First-principles data

* GaS [P-6m2, no. 187], on the lattice of GaSe: PBE+D3 reciprocal of the direction-averaged inverse hole effective mass 0.668 m₀
* Sc2InN3 [P-3m1]: MACE-MPA-0 (machine-learned potential) Voigt–Reuss–Hill shear modulus 107.9 GPa, E_VRH 268.6 GPa, c11 375.4 GPa, c12 116.8 GPa, c13 83.03 GPa, c33 282.7 GPa
* CdHgSeTe [R3m], +3% biaxial strain in the (0001) plane, other dimensions held: PET-MAD-S 1.6 (machine-learned potential) strain energy per atom 16.33 meV/atom, half-trace of the in-plane stress tensor (compression negative) 2.555 GPa
* Ag3In2Sn [P4/mmm, no. 123]: r2SCAN formation enthalpy 0.06 eV/atom